At the DFT (r2SCAN) level, the (110) surface of MnFe5Al6 (P4/mmm) shows a surface energy of 1.85 J/m2.
According to r²SCAN+rVV10, the (10-1) surface of AgCd3Cl8 (C2/m) has a surface energy of 0.25 J/m2.
According to r²SCAN+rVV10, the Zn3Se2S(010) surface (Cc, monoclinic) has a surface energy of 0.59 J/m2.
According to DFT (r2SCAN), the La3Mg7Ir4(20-1) surface (C2/m, monoclinic) has a surface energy of 1.04 J/m2.
At the DFT (r2SCAN) level, the (11-1) surface of K2Sb4O11 (C2/m) (remark: may be polar) shows a surface energy of 0.99 J/m2.
At the r²SCAN+rVV10 level, the (20-1) surface of La2SiO5 (C2/c) shows a surface energy of 0.96 J/m2.
At the DFT (r2SCAN) level, the (110) surface of Mg2ZnSe2S (Cmc21) shows a surface energy of 0.48 J/m2.
According to DFT (r2SCAN), the (10-1) surface of Ba3Ti3O8 (C2/m) has a surface energy of 0.87 J/m2.
According to DFT (r2SCAN), the (10-1) surface of MnRhSb6 (C2/m) has a surface energy of 0.68 J/m2.
At the DFT (r2SCAN) level, the WMoB(110) surface (Fmmm, orthorhombic) shows a surface energy of 3.42 J/m2.
According to DFT (r2SCAN), the (010) surface of LiSbO3 (Pnna) has a surface energy of 1.32 J/m2.
At the r²SCAN+rVV10 level, the LiLa3Ti4O12(011) surface (Cm, monoclinic) shows a surface energy of 1.48 J/m2.